First-principles data

We ran r2SCAN on NiTi2Zr (Cmcm) and found that its resistivity ρ at 300 K is 46.8 μΩ·cm. When CoPrGe3 (I4mm) is calculated with r2SCAN, the ΔE_f is -0.52 eV/atom. We ran r2SCAN on Sr5BaO6 (C2/m) and found that its magnetization M is 0.00 μB per atom. When In2CaO4 (Fd-3m) is calculated with r2SCAN, the shear elastic modulus is 41 GPa and the Young's modulus E is 112 GPa. When forsterite (Mg2SiO4) is calculated with r²SCAN+U, the high-frequency relative permittivity is 2.72, the lowest optical phonon frequency is 103 1/cm, the highest Γ-point phonon frequency including LO–TO splitting is 1076 1/cm and the Pekar factor 1/ε_∞ − 1/ε_0 is 0.222. We ran HSE06 on epsilon-Lu2S3 and found that its theoretical E_g (direct) is 3.89 eV, its density is 6.19 g/cm^3 and its ΔE vs. competing phases is 15 meV/atom. As measured, it has a density of 6.26 g/cm³ (rhombohedral, 298 K). When the (011) surface of Zr3FeN (Cmcm) is calculated with r2SCAN, the workfunction is 3.66 eV. When OsSbTe (P21/c) is calculated with HSE06, the theoretical energy gap is 1.68 eV.